K2CoPdF6 in P4/mmm
functional: CHGNet 0.3.0 (machine-learned potential)
remark: without LO-TO splitting
top zone-centre optical mode: 414 cm⁻¹

Ru3Pt in P-6m2
functional: DFT (LDA)
mean density of states in a window of roughly ±0.2 eV centred on E_F: 1.024 states/eV per atom

CuS in P42/mmc
functional: PBE+D4
mean density of states in a window of roughly ±0.2 eV centred on E_F: 0.385 states/eV per atom
Fermi velocity averaged over the Fermi surface: 6.275 10⁵ m/s

Al2Ru in I4/mcm, at 9 GPa
functional: rev-vdW-DF2
mean density of states in a window of roughly ±0.2 eV centred on E_F: 0.374 states/eV per atom